{"formula": "reaction Ni(PF3)4* → Ni(PF3)3* + PF3* on Al/Ni-terminated NiAl(110) precovered with 1.8 PF3 per nm²", "case": "1.64 nm² cell", "xc": "optB88-vdW//rev-vdW-DF2", "remark": "the same calculation in rev-vdW-DF2 missed its lab check on clean surfaces' barriers", "activation barrier from the adsorbed reactant [eV]": 1.16, "energy of the transition state relative to the gas-phase reactant [eV]": 0.34, "energy of the transition state less that on the clean surface, both relative to the gas [eV]": -0.23}
{"formula": "SiHCl3* → SiCl3* + H* on the Si-terminated Mo3Si(110) surface with 3.0 CO/nm² preadsorbed", "case": "1.35 nm² cell", "xc": "optB88-vdW//rev-vdW-DF2", "remark": "the same calculation in rev-vdW-DF2 missed its lab check on clean surfaces' barriers", "activation barrier from the adsorbed reactant [eV]": 0.13}